CsMgAuSe2 (Cmme)
functional: PBEsol
Debye temperature from elastic wave velocities: 140.6 K

RuIn2 (Fddd)
functional: HSE06
remark: doubtful: it includes the strain energy of another functional's geometry
E_form: -0.1 eV per atom